Calculated properties

formula; symmetry; system; method; remark; result
water attack on cluster-modeled SiGe (Si(GeH3)(OH)2-GeH3) with Si-Ge bond rupture in aqueous solution; -; 2 further explicit waters, in pure water, associative path; ωB97M-V/C-PCM//B3LYP-D4; this method missed its lab check; Gibbs free energy change from the separated reactants to the product complex at 25 °C -80.3 kJ mol⁻¹
polar orthorhombic hafnia; Pca21; Ta_Hf-Zr_Hf complex, charge 0, spin 1/2, about C1 symmetry, nucleus: O with 3 Hf at 2.03 to 2.14 Å, 3.47 Å from the atom with the most spin; DD-PBE0 on HSE06 geometries; the electron may be partly the host's own; "isotropic ¹⁷O HFCC -6.20 MHz; axial component of the ¹⁷O hyperfine tensor, (A∥ − A_iso)/2 -0.94 MHz; electric quadrupole interaction constant eQV_zz/h of O-17 1.80 MHz; site spin magnetisation (Voronoi-cell integration) 0.010 electrons"
Pca21-phase ZrO2 with calcium on 3.12% of its cation sites, 1.56% of its O sites vacant to compensate and a further 3.12% vacant without compensation; -; stress-free, one quasi-random Zr31CaO61 cell, uniform polarization reversal with the polar and spacer layers swapping roles; r2SCAN+rVV10; "not checked against measurements; an electronic state is unsure"; "ferroelectric switching energy barrier 37.2 meV per formula unit; ΔE between final and initial polarization states, E_final − E_initial, with dopants kept on their original sites 27.5 meV per formula unit; Ps = ΔP/2 along the c axis 50.3 μC/cm²"
reaction Co(iPr-amd)2* → Co(CH3CH(CH2)NC(CH3)NCH(CH3)CH3)(iPr-amd)* + H* on Co/Si-terminated CoSi(100) precovered with 14.1 Si per nm²; -; 1.56 nm² cell, iPr-amd: N,N'-diisopropylacetamidinate; harmonic transition-state theory on RPBE//rev-vdW-DF2; "the surface itself rearranges; DFT didn't follow the whole path; may be too fast, as any rise to the separated fragments isn't counted; may be bound too weakly, as this method favours another spin"; log10 of the probability of reaction per surface impingement from the gas at 300 °C -31.8
gaseous InHMe2; -; name: hydridodimethylindium; binary-encounter-Bethe (BEB) theory on Hartree-Fock orbitals with an ωB97M-V threshold; this method missed its lab check; maximum total electron ionization cross section σ_max 10.7 Å²
gas-phase ligand exchange between TiHCl3 and SiH4 to form TiH2Cl2 and SiH3Cl; -; -; PBE0-D3(BJ)//ωB97X-D3(BJ); not checked against measurements; enthalpy change from reactants to products at 298 K 112.0 kJ mol⁻¹
reaction Al(iPr-amd)(C2H5)2* → Al(C2H5)2* + iPr-amd* on Al-terminated Ni2Al3(10-11); -; iPr-amd: N,N'-diisopropylacetamidinate; r2SCAN+rVV10//rev-vdW-DF2; "the same calculation in rev-vdW-DF2 missed its lab check; no saddle was found on the path"; "energy barrier of the proposed pathway from the adsorbed reactant 0.79 eV; maximum energy along the proposed reaction path, relative to the gas-phase reactant -1.12 eV"
BeTe (beryllium telluride); F-43m; in tension along [100], other stresses relaxed; r²SCAN; past the first instability in r2SCAN; "effective elastic modulus of the slowest sound wave at tensile strain ε = 30% 1.1 GPa; effective elastic modulus of the slowest sound wave at tensile strain ε = 32.5% -233.7 GPa; effective elastic modulus of the slowest sound wave at tensile strain ε = 35% -9.0 GPa; effective elastic modulus of the slowest sound wave at tensile strain ε = 40% -19.0 GPa"
MoP (molybdenum phosphide); P-6m2; zinc diffusion via vacancies, on Mo's site, paired with a vacancy of Mo; r²SCAN; "not checked against measurements; a structure wasn't relaxed in its final electronic state"; solute–vacancy binding enthalpy at 0 K (positive when the pair is bound) 0.25 eV
amorphous In-Zn oxide (In:Zn = 1:5); -; "O atom (bonded to 4 Zn; 3.20 Å from the defect) at an O vacancy (charge +2; the missing O was bonded to 2 In and 2 Zn; nearest metals Zn at 2.0 Å, In at 2.4 Å, Zn at 2.6 Å, In at 2.9 Å and Zn at 3.3 Å)"; r²SCAN; "not checked against measurements; a learned potential made the glass; without the cell's charged background, about 0.2 eV higher per unit of positive charge; with the core hole its sign may differ"; "initial-state O 1s core-level shift (CLS) from the mean O binding energy in the defect-free film 0.33 eV; initial-state O 1s core-level binding energy shift relative to the same atom in the defect-free structure 0.24 eV"
RuCl4 + (CH3)2NNH2 → Ru(CH3N(CH3)NH)Cl3 + HCl (protonolysis, gas phase); -; -; r2SCAN-D4//ωB97X-D3(BJ); "the same calculation in ωB97M-V missed its lab check on transition metals' reaction enthalpies; a ground state's spin is unsure"; enthalpy change from reactants to products at 298 K -60.1 kJ mol⁻¹
baddeleyite (zirconium dioxide); -; Nb_Zr-Sc_Zr complex, charge -1, spin 1/2, about C1 symmetry, nucleus: O with 1 Nb at 1.96 Å, 1 Sc at 2.11 Å and 1 Zr at 2.12 Å, 1.96 Å from the atom with the most spin; PBEsol on HSE06 geometries; -; "isotropic ¹⁷O HFCC 3.95 MHz; axial component of the ¹⁷O hyperfine tensor, (A∥ − A_iso)/2 -4.00 MHz; electric quadrupole interaction constant eQV_zz/h of O-17 1.62 MHz; site spin magnetisation (Voronoi-cell integration) 0.028 electrons"
fcc Rh(111) leads across roughly 10 Å of liquid-quenched W2N; -; the lowest in energy of 3 small samples, listed from the bottom up, close-packed rows parallel, the two leads aligned; PBEsol + Landauer transport; "the same calculation in r2SCAN missed its lab check on sharp joins of pure metals; a learned potential made the glass"; "Sharvin-corrected specific resistance 2.63 fΩ m²; mean electron reflectivity 85.2 %; specific Landauer conductance (per unit area) 0.3246 ×10¹⁵ S/m²"
uncovered (111) face of iridium; -; B atom (bonded to 3 C, and to 3 Ir of the surface) of intact adsorbed BMe3, coverage 0.98 per nm²; RPBE ΔSCF on r2SCAN+rVV10 geometries; "its lab check passed, but had no case like this; at best metastable, as a reacted form is lower"; EB(B 1s) (EF = 0, calibrated to one experimental line) 189.38 eV
gallium vacancy near the interface of Si3N4 with the two polar faces of Al0.25Ga0.75N; -; 5.8 Å into the Al0.25Ga0.75N from interface 1, the metal face, (0001), of Al0.25Ga0.75N against Si3N4, at a site bonded to 4 N; HSE06; "one site in one model; the defect moves or rebonds away from this site"; "total spin magnetization in charge state +2 1 μ_B; shortest N-N distance across the vacancy in charge state +2 1.43 Å; peak single-atom spin from Hirshfeld population analysis, on N, in the +2 charge state 0.59 μ_B"
TaAl3 (tantalum trialuminide); I4/mmm; D022 structure, under a constant hydrostatic pressure of 4 GPa, in tension along [100], other stresses relaxed, stress and strain counted from the hydrostatic state; r²SCAN; "not checked against measurements; approximate; only a few wavevectors were tested"; "σ_true at first loss of stability (by phonon softening) 24.8 GPa; tensile ε_eng at instability onset 13.5 %"
amorphous In-Zn-O with In:Zn = 1:2; -; "H atom (of a hydroxyl; nearest O at 0.976 and 1.99 Å; its O has Zn at 2.07 Å (which has 4 O), Zn at 2.09 Å (4 O), Zn at 2.20 Å (4 O)) at interstitial H (charge -1; as a hydroxyl; nearest metals Zn at 2.5 Å, Zn at 2.6 Å, Zn at 2.6 Å, In at 2.7 Å and In at 2.7 Å)"; HSE06 on r2SCAN geometries; "such values missed their lab check, which had only other elements; a learned potential made the glass; it may ionize in a larger cell; metals trap two of the electrons, and in HSE06 such forms are almost never as stable as charge +1; includes a lasting rearrangement of the glass"; "C_Q(²H) 0.268 MHz; quadrupolar asymmetry parameter ηQ 0.01"
3C-SiC; F-43m; B on C's site next to B on C's site, 3C polytype, charge -1, spin 1/2, about C2v symmetry, nucleus: B with 4 Si at 1.92 to 1.97 Å, part of the defect and with the most spin, mean of 2 alike; r2SCAN on HSE06 geometries; in a test radical the isotropic part was over 25% off the all-electron value; "¹¹B Fermi contact term A_iso 37.1 MHz; b(¹¹B) (A∥ = a + 2b) 17.2 MHz"
Cl diffusion along the coincidence interface of Rh(111) with two sheets of graphene; -; matched at 13:16 surface cells, rotated by 13.9°, graphene strained by -1.6% and -1.6%; RPBE+D4; "the same calculation in r2SCAN missed its lab check; an idealized interface; its electronic state is unsure; its dispersion energy is unsure"; "substitutional chlorine energy relative to the most stable chlorine state there 0.00 eV; relative stability of the Cl_Rh–V_Rh pair (energy above the most stable Cl state there) 0.81 eV; energy difference between the Cl interstitial or interstitialcy and the most stable state of Cl there 0.01 eV"
V_O with NH added, near the amorphous HfO2/amorphous SiO2 interface; -; 0.3 Å into the amorphous HfO2 from interface 1; TASK; "one site in one model; a metastable level in HSE06; includes a wider rearrangement of the stack; the same calculation in HSE06 missed its lab check"; E(-1/-2) − EV, with EV of amorphous HfO2 3.68 eV
Al-doped antipolar orthorhombic Pbca HfO2 with 12.5% Al on the cation sites and 3.12% charge-compensating O vacancies on the O sites; -; clamped to the polar phase's (111) plane at +2% biaxial strain, in its own lowest orientation, one quasi-random Hf28Al4O62 cell; r²SCAN; "not checked against measurements; the monoclinic phase is strongly distorted"; excess energy over the monoclinic thin film 54.2 meV per formula unit
uncovered (0001) face of ruthenium; -; "band of the Ti-Cl stretch of Cl bonded to Ti (mixed with the symmetric Ru-Ti stretch of Ti bonded to Cl and three Ru; one mode per cell) at the reacting site after the step TiCl2* → TiCl* + Cl* (earlier: TiCl4 dissociates at its bond to Cl, then the fragment gives Cl to the face), 1.0 nm² cell"; GGA-PBEsol; "not checked against measurements; the product may have lower forms"; infrared intensity per cell for polarization perpendicular to the surface 59 km/mol
Ru at the Σ13 (431)[-111] symmetric tilt grain boundary in fcc Cu; -; substituting for Cu, 1.02 solute atoms per nm²; LDA; the functionals differ on the solute's moment; Ru solute magnetic moment 0.00 μ_B
normal-density amorphous SiO2 prepared by bond switching with a single Ag interstitial; -; charge -1, Fermi level at mid-gap, mean over cells' lowest sites; r2SCAN+rVV10 on r2SCAN geometries; "not checked against measurements; the glass is a bond-switching model"; "solution energy relative to bulk Ag 4.10 eV; solution energy relative to a free Ag atom 0.93 eV"
amorphous mixed oxide of indium, gallium and zinc in the atomic proportions 3:2:1; -; "In atom (neighbours O at 2.04, 2.11, 2.23, 2.23 and 2.36 Å; H at 1.78 Å; nearest metal Ga at 3.09 Å; 1.78 Å from the defect) at interstitial H (charge -1; as H on metal; nearest metals In at 1.8 Å, In at 2.2 Å, Zn at 2.8 Å, In at 3.2 Å and Ga at 3.4 Å)"; r2SCAN ΔSCF; "not checked against measurements; a learned potential made the glass; usually not the lowest form at this charge; without the cell's charged background, about 0.2 eV higher per unit of positive charge"; core-electron binding energy shift ΔCEBE of In 3d from the In mean in the defect-free film -0.79 eV
In on Hf's site near the interface of amorphous HfO2 on amorphous InGaZnO4; -; 2.1 Å into the amorphous HfO2 from interface 1, at a site bonded to 7 O; r²SCAN; "one site in one model; involves a charge at which the stack's own anions bond to each other; the same calculation in HSE06 missed its lab check"; effective correlation energy U_eff at charge state 0 -0.24 eV
gas-phase silylation TS for NiCl2 + SiH2Cl2 → Ni(SiHCl2)Cl + HCl; -; singlet path; ωB97X-V; -; "magnitude of the imaginary vibrational frequency 579 1/cm; Ni–H bond length (additional bond between the reactants) 1.45 Å; order of the additional nickel-hydrogen bond between the two reacting species from Mayer analysis 0.60; Cl–Si bond length (additional bond between the reactants) 2.49 Å; order of the additional chlorine-silicon bond between the two reacting species from Mayer analysis 0.45; net Hirshfeld charge on the first reactant moiety -0.11 e"
NbSi2 (niobium disilicide); P6222; iridium diffusion via vacancies, on Si's site, paired with a vacancy of Si; PBEsol on r2SCAN geometries; not checked against measurements; solute–vacancy binding enthalpy at 0 K (positive when the pair is bound) 0.63 eV
Co; P63/mmc; interstitial C at the prismatic ⟨a⟩ edge dislocation, Burgers vector 1/3⟨11-20⟩, line along [0001], glide plane (1-100), one defect per 8.2 Å of line; RPBE; -; "dNN(C) at the dislocation core 1.86 Å; Loewdin partial charge of the carbon atom at the dislocation core -1.01 e; Hirshfeld μ(C), core site 0.08 μ_B; distance from the dislocation core center to the most stable site 2.6 Å; excess Voronoi volume of its most stable site in the clean dislocation core 8.2 %"
C; Fd-3m; Nb on C's site, net spin 1 μB at charge 0 and 2 μB at charge -1; DD-r2SCAN; -; "mass-weighted displacement ΔQ between charge states 0 and -1 0.28 amu^½ Å; maximum displacement of any atom between the q = 0 and q = -1 geometries 0.02 Å"
reactant-side complex (gas-phase protolysis, In(NH2)2Cl + NH3 → In(NH2)3 + HCl); -; singlet; ωB97X-D3(BJ); -; "H–Cl distance (bond formed in the reaction) 3.10 Å; MBO of the H–Cl bond that forms in the reaction 0.00"
amorphous-phase GeSe; -; reaction Ge-Ge + NH3 → Ge-NH2 + H-Ge of one molecule with one Ge-Ge bond, at one 2.6 Å bond picked as typical, with the attacked Ge bonded to 3 Se and 1 Ge, and the leaving Ge to 2 Se and 1 Ge at angles of 94° and 103° to the bond, before the molecule comes; r2SCAN+rVV10; a learned potential made the glass; "net atomic charge on the attacked Ge (Bader) 0.64 e; AIM charge on the departing germanium atom 0.52 e"